Simulation summary

According to PET-OMat-S (machine-learned potential), Al5GaP4As2 in P3m1 has a Voigt–Reuss–Hill shear modulus of 44.41 GPa, an isotropic Young's modulus in the Voigt–Reuss–Hill (VRH) scheme of 111.4 GPa, an elastic stiffness c11 of 143.0 GPa, an elastic stiffness c12 of 46.45 GPa, an elastic stiffness c13 of 37.14 GPa and an elastic stiffness c33 of 152.3 GPa.
According to r2SCAN, the cesium rubidium osmium oxide CsRbOsO4 in I-4 has a Voigt–Reuss–Hill shear modulus of 2.93 GPa, an isotropic Young's modulus in the Voigt–Reuss–Hill (VRH) scheme of 8.27 GPa, an alloy formation enthalpy from the I-42m parent compounds Rb2OsO4 and Cs2OsO4 of 0.710 meV atom⁻¹, a ν (Hill average) of 0.412, a v_L (polycrystal) of 2.163 km s⁻¹ and a transverse acoustic velocity v_T in polycrystalline form of 0.838 km s⁻¹.
At the PET-OMAD-S (machine-learned potential) level, RbLiZnSe2 in I-4m2 shows a Voigt–Reuss–Hill shear modulus of 17.32 GPa, an isotropic Young's modulus in the Voigt–Reuss–Hill (VRH) scheme of 42.81 GPa, an elastic stiffness c11 of 65.71 GPa, an elastic stiffness c12 of 8.38 GPa, an elastic stiffness c13 of 14.71 GPa and an elastic stiffness c33 of 40.14 GPa.
According to MACE-MPA-0 (machine-learned potential), Al2Ti8CN5 in P-3m1 has a Voigt–Reuss–Hill shear modulus of 143.7 GPa, an isotropic Young's modulus in the Voigt–Reuss–Hill (VRH) scheme of 349.7 GPa, an elastic stiffness c11 of 395.8 GPa, an elastic stiffness c12 of 105.8 GPa, an elastic stiffness c13 of 118.3 GPa and an elastic stiffness c33 of 377.1 GPa.
According to PET-OMat-S (machine-learned potential), the zirconium chromium nitride Zr3Cr2N5 in C2/m has a Voigt–Reuss–Hill shear modulus of 112.1 GPa, an isotropic Young's modulus in the Voigt–Reuss–Hill (VRH) scheme of 289.9 GPa, a ν (Hill average) of 0.293, a v_L (polycrystal) of 7.471 km s⁻¹, a transverse acoustic velocity v_T in polycrystalline form of 4.045 km s⁻¹ and an elastic-constant Debye temperature T_D of 607.1 K.
At the PBEsol level, InAlBP3 in P3m1 shows a Voigt–Reuss–Hill shear modulus of 44.34 GPa, an isotropic Young's modulus in the Voigt–Reuss–Hill (VRH) scheme of 113.8 GPa, an elastic stiffness c11 of 134.9 GPa, an elastic stiffness c12 of 51.14 GPa, an elastic stiffness c13 of 52.41 GPa and an elastic stiffness c33 of 224.0 GPa.
At the PET-OMat-S (machine-learned potential) level, Zn3Hg2Se2STe2 in Cm shows a Voigt–Reuss–Hill shear modulus of 19.65 GPa, an isotropic Young's modulus in the Voigt–Reuss–Hill (VRH) scheme of 51.48 GPa, a maximum zone-centre phonon frequency ω_max of the modelled cell of 272.6 cm⁻¹, an alloy formation enthalpy from the Cm parent compounds Hg2Zn3Se3Te2 and Hg2Zn3S3Te2 of 0.474 meV atom⁻¹, a ν (Hill average) of 0.310 and a v_L (polycrystal) of 3.385 km s⁻¹.
According to PET-MAD-S 1.6 (machine-learned potential), the zirconium palladium selenide Zr6PdSe2 in P-62m has a Voigt–Reuss–Hill shear modulus of 57.19 GPa, an isotropic Young's modulus in the Voigt–Reuss–Hill (VRH) scheme of 149.3 GPa, an elastic stiffness c11 of 194.9 GPa, an elastic stiffness c12 of 80.15 GPa, an elastic stiffness c13 of 100.1 GPa and an elastic stiffness c33 of 204.3 GPa.